Compound; Space group; System; Functional; Remark; Result; measured
(100) ScAlO3 perovskite surface; -; 7.8 Å slab; PBEsol; -; electron affinity 3.2 eV; -
SnSi3O8; C2; neutral O vacancy (site 3 of 4), 24-atom cell; HSE06@PBE; -; "calculated widest gap near the Fermi level 5.428 eV; calculated gap between filled and empty levels 5.428 eV"; -
(101) epsilon-Ti2N surface; #136; 5.1 Å slab; N12; doubtful: it includes the strain energy of another functional's geometry; surface energy 2.6 J/m2; -
wurtzite CdSe; -; Zn_Cd, 12.5% Zn doping; DD-RSH-CAM; doubtful: differences from other cells or methods may come from unequal k-meshes, smearings or other settings; "calculated widest gap near the Fermi level 2.052 eV; calculated gap between filled and empty levels 2.052 eV"; undoped CdSe (hexagonal, P63mc): band gap = 1.74 eV
α-EuB3O6; -; -; r²SCAN; -; "density of states within about 0.4 eV of the Fermi level 0.198 states/eV per atom; spin polarisation near the Fermi level 88.58 %; largest spin moment on one atom 5.863 μB"; -
MgGa3; #221; -; BEEF-vdW; -; "density of states within about 0.2 eV of the Fermi level 0.352 states/eV per atom; mean Fermi velocity 12.51 10⁵ m/s"; -
TaCo2Al; Fm-3m; Ru substituting for Co, 1 in 16; r²SCAN; -; "density of states within about 0.4 eV of the Fermi level 0.217 states/eV per atom; spin polarisation near the Fermi level 97.10 %; net spin moment of the cell 15 μB; largest spin moment on one atom 1.244 μB"; -
(110) Zn2CdS3 surface; #36; 17.5 Å slab; LDA; -; calculated smallest direct gap 1.761 eV; -
ilmenite-type MgGeO3; -; Ti_Ge, substituted fraction x = 1/8; r2SCAN-L; doubtful: it includes the strain energy of another functional's geometry; substitution energy -4.3 eV; -
NiAs-type AlAs; P63/mmc; Hf substituting for Al, 1 in 18; HSE06; doubtful; density of states within about 0.4 eV of the Fermi level 0.088 states/eV per atom; -
Mn3Fe9CoNi2; #8; -; MEAM (force field); -; bulk modulus 170 GPa; -
(101) NaTlO2 surface; #141; 8.5 Å slab; WC; -; ionization energy 4.6 eV; -